DFT results

AuMgSrSi2 (space group I-4m2, #119) | r2SCAN-L | average volume per atom 20.5 Å³/atom
InNi2Pd (space group P4/mmm, #123), +1% isotropic strain within the (001) plane | CHGNet 0.3.0 (machine-learned potential) | average volume per atom 14.4 Å³/atom